{"formula": "CuAu₄Zn₄", "sg": "I4/mmm", "xc": "r²SCAN", "interband ε2 (0.5 eV)": 83, "interband ε2 (0.75 eV)": 41, "interband ε2 (1 eV)": 18, "interband ε2 (1.25 eV)": 10, "interband ε2 (1.5 eV)": 9.1, "interband ε2 (2 eV)": 10}
{"formula": "Rb₂LiPuBr₅", "sg": "Cmc2₁", "xc": "r2SCAN+rVV10", "site moments (Pu) [μB]": 5.45}
{"formula": "VPd₃Pt₄", "sg": "I4/mmm", "xc": "r²SCAN", "mean Bader basin volume (V) [Å³]": 9.0, "mean Bader basin volume (Pd) [Å³]": 14.2, "mean Bader basin volume (Pt) [Å³]": 16.7}
{"formula": "LaIr₂SnP", "sg": "P4/nmm", "xc": "r²SCAN", "permittivity at 633 nm (ε1)": 9.7, "permittivity at 633 nm (ε2)": 17}
{"formula": "Rb₃MoN₃", "sg": "Cmcm", "xc": "r²SCAN", "mean Bader basin volume (Rb) [Å³]": 26.6, "mean Bader basin volume (Mo) [Å³]": 12.5, "mean Bader basin volume (N) [Å³]": 20.0}
{"formula": "ScCr6P4", "sg": "P-6m2", "xc": "r²SCAN", "largest spin moment within a sphere [μB]": 2.79}
{"formula": "LaYRhPt", "sg": "Amm2", "xc": "r²SCAN", "states at Fermi level with spin-orbit coupling [per eV per atom]": 0.57, "cohesive energy with spin-orbit coupling [eV/atom]": 5.61}
{"formula": "CrNi₁₂In₃", "sg": "P4/mmm", "xc": "r²SCAN", "nearest neighbours (Cr–Ni) [Å]": 2.47, "nearest neighbours (Ni–Ni) [Å]": 2.47, "nearest neighbours (Ni–In) [Å]": 2.59}
{"formula": "La₂IrGa₁₀", "sg": "I4/mmm", "xc": "r²SCAN", "resistivity times mean free path along worst axis [×10⁻¹⁶ Ω m²]": 38.4}
{"formula": "Cu₂Sn₃", "sg": "P6₃/mmc", "xc": "r²SCAN", "shear modulus [GPa]": 26.5, "Young's modulus [GPa]": 71.4, "Poisson ratio": 0.35, "density [g/cm³]": 7.77, "hydrostatic bulk modulus [GPa]": 78.2, "universal anisotropy index": 0.20}
{"formula": "Y₃Pd₇", "sg": "C2/m", "xc": "r²SCAN", "mean Bader charge (Y) [e]": 1.70, "mean Bader charge (Pd) [e]": -0.73}
{"formula": "LaY₅Au₆", "sg": "Cmmm", "xc": "r²SCAN", "plasma frequency [eV]": 4.41, "rms Fermi velocity [×10⁵ m/s]": 5.65, "resistivity times mean free path [×10⁻¹⁶ Ω m²]": 15.0, "lowest plasma frequency [eV]": 4.35, "highest plasma frequency [eV]": 4.53, "resistivity times mean free path along best axis [×10⁻¹⁶ Ω m²]": 14.3}
{"formula": "cobalt niobate", "sg": "P4₂/mnm", "xc": "r2SCAN+U", "largest spin moment within a sphere [μB]": 2.62, "best other order less best altermagnet [meV per magnetic atom]": -3.6}
{"formula": "KRhTe₂", "sg": "R-3m", "xc": "r2SCAN+rVV10", "electron density of states mass [m_e]": 0.94, "effective density of conduction states at 300 K [per cm³]": 2.3e+19, "distance to the next conduction band [eV]": 1.12, "hole mass [m_e]": 1.5, "hole density of states mass [m_e]": 3.4, "effective density of valence states at 300 K [per cm³]": 1.6e+20}
{"formula": "La₂Cu₂Zn₃", "sg": "C2/m", "xc": "r²SCAN", "formation energy [eV/atom]": -0.28}
{"formula": "FeCoRhZn", "sg": "F-43m", "xc": "r²SCAN", "volume [Å³/atom]": 12.4}